* an O vacancy with added H near the interface of amorphous Al2O3 on amorphous InGaZn4O7, 2.2 Å into the amorphous InGaZn4O7 from interface 1: r²SCAN (remark: one site in one model; shallow levels aren't counted; the passivant doesn't stay bonded at the defect; includes a wider rearrangement of the stack; its depth differs with its charge) thermodynamically stable charge state with EF at the valence band maximum of amorphous InGaZn4O7 3 e, stable charge state at the CBM of amorphous InGaZn4O7 1 e